DFT results

formula  symmetry  case  theory  single-grain lattice thermal conductivity κ_l (a axis, 100 nm grain) [W m⁻¹ K⁻¹]  intragrain lattice thermal conductivity along b for a grain size of 100 nm [W m⁻¹ K⁻¹]  intragranular κ_lat along the c axis (grain size 100 nm) [W m⁻¹ K⁻¹]
niobium dioxide (NbO2)  I4_1/a  at 300 kelvin  r²SCAN  5.1  5.1  7.1
O6TeTl6  R-3  at 300 kelvin  r²SCAN  0.56  0.56  0.52
nickel bromide (NiBr2)  R-3m  at 300 kelvin  r²SCAN+U+rVV10  7.7  7.7  0.64
GeRuS  Pmn2_1  at 300 kelvin  r²SCAN  6.4  8.0  8.9
MgO6PtSc2  R-3  at 600 kelvin  r²SCAN  4.3  4.3  5.0
GaNa3P4Sr3  P6_3mc  at 600 kelvin  r²SCAN+rVV10  0.73  0.73  0.79
K6MgO4  P6_3mc  at 300 kelvin  r²SCAN  1.4  1.4  1.6
FMgSbSr  P4/nmm  at 600 kelvin  r²SCAN  1.6  1.6  0.81
Fe2Mg3O7  Cmc2_1  at 600 kelvin  r²SCAN+U  2.2  2.4  2.2
Dy2OS2  Pnma  at 600 kelvin  r²SCAN  0.83  2.9  1.3
TbCl2F  C2/c  at 600 K  r²SCAN  1.2  0.93  1.4
AgO6SbW  P-31c  at 600 kelvin  r²SCAN  1.5  1.5  0.56
InS4ScZn  Imma  at 300 kelvin  r²SCAN  3.1  2.5  2.4
CaFe2O4  Pnma  at 300 K  r²SCAN+U  4.1  8.4  4.0
Cu2CdGeTe3S  Cm  at 300 K  r²SCAN+rVV10  2.2  2.0  1.8
BaCaCrF7  P2/c  at 300 K  r²SCAN+U  1.3  1.2  1.0